diffusion of the interstitial B along the (114)[1-10] symmetric tilt grain boundary in C11b WSi2 / PBEsol (remark: not checked against measurements) / defect segregation energy with respect to bulk WSi2 (negative = bound): -1.87 eV